Computed values

Crystal & Space group & Method & Result \\
\hline
C3H11NO7P2Zn & P-1 & HSE06 hybrid DFT & calculated least direct gap 6.96 eV; calculated band gap with spin-orbit coupling 6.96 eV \\
triclinic Ti$_2$ON$_2$ & P1 & HSE06 hybrid DFT & calculated least direct gap 2.06 eV; calculated band gap with spin-orbit coupling 2.06 eV \\
tetragonal CdTlClF$_2$ & P4mm & HSE06 hybrid DFT & calculated least direct gap 4.54 eV; calculated band gap with spin-orbit coupling 3.63 eV; calculated least direct gap with spin-orbit coupling 4.40 eV \\
tetragonal PbRb$_2$I$_2$Br$_2$ & I4/mmm & HSE06 hybrid DFT & calculated least direct gap 2.63 eV; calculated band gap with spin-orbit coupling 1.75 eV; calculated least direct gap with spin-orbit coupling 1.75 eV \\
triclinic C$_{38}$H$_{24}$Co$_2$N$_6$O$_{10}$ & P-1 & r2SCAN+rVV10 & calculated least direct gap 1.73 eV \\
orthorhombic VCrO$_2$Br$_2$ & Pmm2 & HSE06 hybrid DFT & calculated least direct gap 2.48 eV \\
monoclinic UCuLi$_2$S$_4$ & P2/m & HSE06 hybrid DFT & calculated least direct gap 0.58 eV \\
tetragonal C$_{12}$H$_{10}$CdN$_2$O$_4$ & I4$_1$22 & HSE06 hybrid DFT & calculated least direct gap 4.10 eV; calculated band gap with spin-orbit coupling 4.01 eV \\
monoclinic Y$_2$OCl$_3$ & C2/m & HSE06 hybrid DFT & calculated least direct gap 1.72 eV; calculated band gap with spin-orbit coupling 1.72 eV \\
monoclinic KTl$_3$Se$_2$O$_6$ & C2/m & r2SCAN meta-GGA & calculated least direct gap 3.16 eV; calculated band gap with spin-orbit coupling 2.90 eV \\
tetragonal AgK$_2$AsO$_4$ & I-4 & r2SCAN meta-GGA & calculated least direct gap 2.28 eV \\
orthorhombic ScMnKS$_3$ & Cmcm & r2SCAN meta-GGA & calculated least direct gap 1.76 eV \\
triclinic C$_{12}$H$_{15}$CuN$_3$O$_5$ & P-1 & HSE06 hybrid DFT & calculated least direct gap 4.05 eV \\
monoclinic C$_8$H$_5$F & P2$_1$/c & HSE06 hybrid DFT & calculated least direct gap 4.59 eV; calculated band gap with spin-orbit coupling 4.51 eV \\
AlPS4 & P-42c & HSE06 hybrid DFT & calculated least direct gap 4.11 eV; calculated band gap with spin-orbit coupling 3.73 eV \\
rhombohedral Zr$_6$CI$_{12}$ & R-3 & HSE06 hybrid DFT & calculated least direct gap 0.72 eV; calculated band gap with spin-orbit coupling 0.63 eV; calculated least direct gap with spin-orbit coupling 0.72 eV \\